Crystal; Space group; System; Functional; Remark; Result
beta-nickel(II) pyrophosphate; -; neutral missing oxygen atom (site 1 of 3), 33-site supercell; HSE06 hybrid DFT; not the ground state; "avg. 1NN radial relaxation around the defect (+ outward, − inward) -0.443 Å; maximum atomic displacement in the host lattice 0.445 Å"
Sc4Pd4SnPb; P4/m; -; r2SCAN meta-GGA; -; "DOS within ~0.4 eV of E_F 0.481 states/eV per atom; enthalpy of mixing ΔH_mix from the P4/mbm end members Sc2Pd2Sn and Sc2Pd2Pb -0.905 meV/atom"